| crystal | symmetry | case | method | result |
|---|---|---|---|---|
| CoPt2Al4 | R-3m | -1.2% biaxial strain in the (0001) plane | LDA | density of states within about 0.2 eV of the Fermi level 0.188 states/eV per atom |
| La2InSn | P4/mmm | in the La2InGa lattice | HSE06 | density of states within about 0.2 eV of the Fermi level 0.870 states/eV per atom; mean Fermi velocity 3.923 10⁵ m/s |